formula; symmetry; case; theory; remark; result
InSb; P4/mmm; -; PBEsol; doubtful; "mean density of states in a window of roughly ±0.2 eV centred on EF 0.521 states/eV per atom; mean Fermi velocity ⟨vF⟩ 10.85 10⁵ m/s"
Mg7Ta; Fm-3m; +2% uniaxial strain along [001]; PBE; doubtful; mean density of states in a window of roughly ±0.2 eV centred on EF 0.403 states/eV per atom
CrMoSi2; P21; -1.6% biaxial strain in the (001) plane; revPBE; -; "mean density of states in a window of roughly ±0.2 eV centred on EF 0.864 states/eV per atom; spin polarization near the Fermi level 7.72 %"
Ga2NP; P-6m2; -; r2SCAN; doubtful; mean density of states in a window of roughly ±0.2 eV centred on EF 0.038 states/eV per atom
Sr2RuTiO6; P4/mmm; -; LDA; -; "mean density of states in a window of roughly ±0.2 eV centred on EF 0.386 states/eV per atom; spin polarization near the Fermi level 8.51 %"
As4S3Te3; Immm; at 2 GPa; PBE+D3(BJ); -; mean density of states in a window of roughly ±0.2 eV centred on EF 0.499 states/eV per atom
C2Ge3Si3Zr2; R3m; -; SCAN; -; mean density of states in a window of roughly ±0.2 eV centred on EF 0.534 states/eV per atom
NiAs-type BiNi; -; -2% uniaxial strain along [0001]; r2SCAN; -; "mean density of states in a window of roughly ±0.2 eV centred on EF 0.624 states/eV per atom; mean Fermi velocity ⟨vF⟩ 6.394 10⁵ m/s; energy difference ΔE with respect to the unstrained lattice 2.127 meV atom⁻¹; σ (uniaxial, tension positive) -1.864 GPa"
Ag2CaHfSn4; P4/mmm; -0.5% uniaxial strain along [110]; PBEsol; -; "mean density of states in a window of roughly ±0.2 eV centred on EF 0.418 states/eV per atom; energy difference ΔE with respect to the unstrained lattice 0.201 meV atom⁻¹; σ (uniaxial, tension positive) -0.484 GPa"
HfVMn; Imma; +2% uniaxial strain along [001], other dimensions held; PBE; -; "mean density of states in a window of roughly ±0.2 eV centred on EF 0.656 states/eV per atom; energy difference ΔE with respect to the unstrained lattice 4.666 meV atom⁻¹; σ (uniaxial, tension positive) 4.977 GPa"
MoReS4; -; two-dimensional (2D) nanosheet, +1.6% biaxial strain in its plane; optB88-vdW; -; mean density of states in a window of roughly ±0.2 eV centred on EF 0.588 states/eV per atom
W3Ag; P2/m; -; r2SCAN; -; "mean density of states in a window of roughly ±0.2 eV centred on EF 0.623 states/eV per atom; mean Fermi velocity ⟨vF⟩ 3.889 10⁵ m/s"
Au4Ni; Im-3m; on the lattice of NiHg4; r2SCAN; doubtful; mean density of states in a window of roughly ±0.2 eV centred on EF 0.666 states/eV per atom
GeTa; F-43m; -; r2SCAN; -; "mean density of states in a window of roughly ±0.2 eV centred on EF 0.685 states/eV per atom; mean Fermi velocity ⟨vF⟩ 4.365 10⁵ m/s; single-crystal elastic constant C11 111.2 GPa; single-crystal elastic constant C12 90.13 GPa; single-crystal elastic constant C44 -8.75 GPa"
CHfN2Zr2; P-3m1; on the lattice of HfNb2CN2; r2SCAN; -; mean density of states in a window of roughly ±0.2 eV centred on EF 0.258 states/eV per atom
Fe2NiRu; P4/mmm; -; RPBE; -; "mean density of states in a window of roughly ±0.2 eV centred on EF 1.218 states/eV per atom; mean Fermi velocity ⟨vF⟩ 2.275 10⁵ m/s; spin polarization near the Fermi level -11.64 %; largest local spin magnetic moment μ_spin 2.315 μB"